First-principles data

PBEsol on HSE06 geometries run on diamond cubic Si (space group Fd-3m), Zn on Si's site next to interstitial Na, charge 0, spin 1/2, about Cs symmetry, nucleus: Si with 3 Si at 2.33 to 2.40 Å, 1 Zn at 2.45 Å and 1 Na at 2.73 Å, 4.02 Å from the atom with the most spin, mean of 2 alike (remark: probably depends on the cell's size; rough, as it's sensitive to the k-mesh; the isotropic part lacks core polarization) finished: isotropic HFCC of ²⁹Si = -4.06 MHz, axial spin-dipolar term b of the ²⁹Si A-tensor (A∥ = a_iso + 2b) = -3.25 MHz
PBEsol on HSE06 geometries run on 4H-SiC (space group P63mc), P on Si's site next to vanadium (V, which isn't a vacancy) on Si's site, 4H polytype, charge 0, spin 1, on the quasi-cubic site of Si and the quasi-cubic site of Si, about C1 symmetry, nucleus: Si with 4 C at 1.85 to 1.90 Å, 3.04 Å from the atom with the most spin (remark: the isotropic part lacks core polarization) finished: isotropic HFCC of ²⁹Si = -20.6 MHz, axial spin-dipolar term b of the ²⁹Si A-tensor (A∥ = a_iso + 2b) = -0.66 MHz